| Crystal | Space group | System | Functional | Result | experimental value |
|---|---|---|---|---|---|
| TiV2Se4 | C2/m | - | r²SCAN | density 5.57 g/cm³; energy above competing phases 28 meV/atom; cohesive energy 4.59 eV/atom | - |
| potassium silver tantalum selenide KAg2TaSe4 | Ama2 | - | r2SCAN+rVV10 | density 5.35 g/cm³; energy above competing phases 18 meV/atom; cohesive energy 4.03 eV/atom | - |
| yttrium copper nickel oxide YCu3Ni4O12 | Im-3 | - | r²SCAN | density 6.41 g/cm³; energy above competing phases -12 meV/atom; cohesive energy 4.73 eV/atom; states at Fermi level 0.17 per eV per atom | - |
| potassium tetracyanothallate(III) | I4_1/a | - | r²SCAN | density 2.78 g/cm³; energy above competing phases 496 meV/atom; cohesive energy 4.91 eV/atom | - |
| niobium trisulfide-I | P-1 | - | r2SCAN+rVV10 | density 4.09 g/cm³; energy above competing phases 21 meV/atom; cohesive energy 4.95 eV/atom | density = 4.143 g/cm³ (distorted ZrSe3 type) |
| lithium manganese arsenate | Pnma | - | r2SCAN+U | density 4.10 g/cm³; energy above competing phases -5 meV/atom | - |
| scandium iron germanide Sc4Fe4Ge7 | I4/mmm | - | r²SCAN | density 6.42 g/cm³; energy above competing phases -1 meV/atom; cohesive energy 4.65 eV/atom; states at Fermi level 0.59 per eV per atom | - |
| Ba2TiO4 | P21/c | - | r²SCAN | density 5.16 g/cm³; energy above competing phases -22 meV/atom; cohesive energy 6.15 eV/atom | density = 5.3 g/cm³ (pycnometric) |
| silver zinc indium sulfide AgZn2InS4 | I-42m | - | r2SCAN+rVV10 | density 4.62 g/cm³; energy above competing phases 17 meV/atom; cohesive energy 3.43 eV/atom | - |
| scandium hafnium nitride ScHf5N4 | C2/m | - | GGA-PBEsol | density 12.12 g/cm³; energy above competing phases 58 meV/atom; states at Fermi level 0.41 per eV per atom | - |
| Li3Sb | Fm-3m | - | r²SCAN | density 3.38 g/cm³; energy above competing phases 10 meV/atom; cohesive energy 2.55 eV/atom | density = 3.29 g/cm³ (β) |
| strontium lutetium manganese antimonide Sr8LuMn15Sb16 | Cm | - | r2SCAN+rVV10 | density 5.39 g/cm³; energy above competing phases 30 meV/atom; cohesive energy 3.59 eV/atom; states at Fermi level 0.28 per eV per atom | - |
| HfMoSi | Pnma | - | r2SCAN+rVV10 | density 10.25 g/cm³; energy above competing phases -62 meV/atom; cohesive energy 6.59 eV/atom; states at Fermi level 0.39 per eV per atom | - |
| Tm3Ni6Si2 | Im-3m | - | r²SCAN | density 9.47 g/cm³; energy above competing phases -16 meV/atom; states at Fermi level 0.26 per eV per atom | - |
| zirconium vanadium hydride Zr2V4H | Cm | no spin | r²SCAN | density 6.33 g/cm³; cohesive energy 4.68 eV/atom; states at Fermi level 1.652 per eV per atom | - |
| GeRu3O8 | Immm | - | r²SCAN | density 6.76 g/cm³; energy above competing phases 28 meV/atom; cohesive energy 5.11 eV/atom; states at Fermi level 0.12 per eV per atom | - |
| zirconium aluminum nitride Zr4AlN2 | P6_3/mmc | - | r²SCAN | density 6.07 g/cm³; energy above competing phases 80 meV/atom; cohesive energy 6.39 eV/atom; states at Fermi level 0.57 per eV per atom | - |
| IrPt5 intermetallic | P-3m1 | - | r²SCAN | density 21.39 g/cm³; energy above competing phases 27 meV/atom; cohesive energy 5.89 eV/atom; states at Fermi level 1.62 per eV per atom | - |
| strontium orthoplumbate | Pbam | - | r²SCAN | density 6.76 g/cm³; energy above competing phases -41 meV/atom; cohesive energy 4.81 eV/atom | - |
| Ta24W7Co intermetallic | Fmmm | - | r²SCAN | density 17.07 g/cm³; energy above competing phases 19 meV/atom; cohesive energy 7.91 eV/atom; states at Fermi level 0.87 per eV per atom | - |
| tantalum platinum telluride TaPtTe5 | Cmcm | - | rev-vdW-DF2 | density 8.57 g/cm³; energy above competing phases -4 meV/atom; states at Fermi level 0.23 per eV per atom | - |
| LiPdPt6 intermetallic | Fm-3m | - | r²SCAN | density 18.07 g/cm³; energy above competing phases -1 meV/atom; cohesive energy 5.22 eV/atom; states at Fermi level 1.05 per eV per atom | - |
| Sr19Al9N9 | C2/m | - | r2SCAN+rVV10 | density 3.55 g/cm³; energy above competing phases 267 meV/atom; cohesive energy 3.62 eV/atom; states at Fermi level 0.21 per eV per atom | - |
| La5PSe4 | I4/mmm | - | r2SCAN+rVV10 | density 6.18 g/cm³; energy above competing phases 15 meV/atom; cohesive energy 5.76 eV/atom; states at Fermi level 0.53 per eV per atom | - |
| MgO16S16Zn31 | C2 | - | r2SCANh | density 4.81 g/cm³; energy above competing phases 82 meV/atom | - |
| lanthanum copper selenide LaCuSe2 | P2_1/c | - | r²SCAN | density 6.40 g/cm³; energy above competing phases -17 meV/atom; cohesive energy 4.77 eV/atom | density = 6.65 g/cm³ (monoclinic, X-ray) |
| cadmium zinc telluride CdZn2Te3 | Cc | - | r2SCAN+rVV10 | density 5.74 g/cm³; energy above competing phases 5 meV/atom; cohesive energy 2.54 eV/atom | - |
| Ga8P8Se31Te | P1 | - | optB86b-vdW | density 4.22 g/cm³; energy above competing phases 28 meV/atom | - |
| Ce5Sn3 intermetallic | I4/mcm | - | r2SCAN+rVV10 | density 7.16 g/cm³; energy above competing phases -27 meV/atom; cohesive energy 4.74 eV/atom; states at Fermi level 0.80 per eV per atom | - |
| lead zirconium oxide Pb2Zr3O8 | C2/m | - | r²SCAN | density 6.49 g/cm³; energy above competing phases 91 meV/atom; cohesive energy 6.38 eV/atom | - |
| boron subarsenide | R-3m | - | r²SCAN | density 3.60 g/cm³; energy above competing phases -180 meV/atom; cohesive energy 5.93 eV/atom | density = 3.59 g/cm³ (boron carbide type, rhombohedral, 300 K, pycnometric) |
| barium zinc tin silicide Ba2Zn4SnSi3 | P4mm | - | r²SCAN | density 5.64 g/cm³; energy above competing phases 22 meV/atom; cohesive energy 3.07 eV/atom; states at Fermi level 0.16 per eV per atom | - |